TiS2 (P-3m1), two-dimensional crystal, 4-layer / DFT (LDA) / energy of cleavage: 0.40 J/m2
BiSbSe3 (C2/m), two-dimensional crystal, 2-layer / hybrid DFT (HSE06) / VBM depth below vacuum: 5.73 eV
cubic LuH2, neutral H vacancy, supercell of 24 atoms, under lutetium-rich conditions / DFT (r2SCAN) / E_form: 0.28 eV
CuHFCl (R3m), Pb substituting for Cu, under -1% of biaxial strain in the (0001) plane (on the ordered crystal's own axes), 1 in 8 / PBE0 / computed E_LUMO − E_HOMO: 1.530 eV / largest on-site spin moment: 0.168 Bohr magnetons
Na3As-type Rb3As, (0001) surface, 21.8 Å thin film / DFT (r2SCAN) / conduction band minimum below the vacuum level: 1.67 eV
BiSbTe3 (R3m), two-dimensional crystal, 3-layer / hybrid DFT (HSE06) (remark: doubtful) / conduction band minimum below the vacuum level: 4.39 eV
In3P2As (Cm) / DFT (PBE) / mean In–neighbor distance (4 nearest neighbors): 2.608 Å
NiFe (P-6m2) / DFT (PBEsol) / mean density of states in a window of roughly ±0.2 eV centred on E_F: 0.938 states/eV per atom / avg. Fermi velocity v_F: 3.187 10⁵ m/s / spin polarization near the Fermi level: -39.80 % / largest on-site spin moment: 2.332 Bohr magnetons [experiment: Fe0.5Ni0.5 (alloy, Fm-3m): ordered moment = 2.54 μB (single crystal, for Fe, 300 K, disordered, neutron scattering)]
Co4NiSi10 (C2/m), neutral Si vacancy (site 3 of 5), 45-atom cell, from the pure elements / DFT (LDA) (remark: doubtful: it includes the strain energy of another functional's geometry) / E_form: 2.79 eV
Sr2AlNbO6 (P4/mmm) / SevenNet-0 (machine-learned potential) / mean atomic volume: 12.5 Å3/atom
MgZn4S5 (R3m) / PET-OMat-S (machine-learned potential) / mean atomic volume: 20.8 Å3/atom
InAl5As6 (Cm), neutral Al vacancy (site 4 of 5), 36-atom cell / hybrid DFT (HSE06) / computed maximum gap around the Fermi energy: 1.413 eV / computed E_LUMO − E_HOMO: 0.000 eV / total spin magnetic moment of the cell: 1 Bohr magnetons / largest on-site spin moment: 0.147 Bohr magnetons
HfPdAl (F-43m), (110) surface, 6.5 Å film / AM05 / mean density of states in a window of roughly ±0.2 eV centred on E_F: 1.045 states/eV per atom
InAlSbBi (R3m), (11-20) surface, 4.6 Å thin film / hybrid DFT (HSE06) / VBM depth below vacuum: 5.09 eV
Sn3GeSe8 (P2/m) / PBE+D3(BJ) / mean atomic volume: 24.6 Å3/atom
BiSb (R3m), (11-20) surface, 4.4 Å thin film / DFT (LDA) (remark: doubtful) / work function: 4.56 eV
In4GaAs5 (Cm), neutral As vacancy (site 2 of 5), 30-atom simulation cell, with respect to the elemental phases / PET-OMat-S (machine-learned potential) / E_form: 2.07 eV
Cd3S2Se (C2/m) / optB88-vdW / mean atomic volume: 22.1 Å3/atom
HfZrTiN3 (Imm2), (010) surface, 9.0 Å thin film / PET-OMat-S (machine-learned potential) / surface energy per unit area: 1.12 J/m2
Pb2ZrTiO6 (I4mm), neutral O vacancy (next to 1 Ti), 30-atom simulation cell, with respect to the elemental phases / DFT (r2SCAN) (remark: doubtful: it includes the strain energy of another functional's geometry) / E_form: 5.55 eV
Si2CGe (P-4m2), As incorporated on the Ge sublattice, 1 in every 8 substituted / DFT (PBEsol) / substitution energy E_sub: 0.07 eV
PdPb2Sn2 (P2/c), (100) surface, 12.0 Å film / DFT (PBE) / average distance from each atom to its closest neighbor: 2.850 Å / film thickness measured between the outermost atomic centers: 9.047 Å / minimum nearest-neighbour distance: 2.784 Å
monoclinic ZrO2, (001) surface, 7.8 Å thin film / DFT (PBEsol) / VBM depth below vacuum: 7.16 eV
Ta (Im-3m), (110) surface, 13.9 Å thin film / PET-MAD-S 1.6 (machine-learned potential) / surface energy per unit area: 2.51 J/m2 [experiment: Ta (Im-3m): mean surface energy = 2.5 J/m² (solid at melting point)]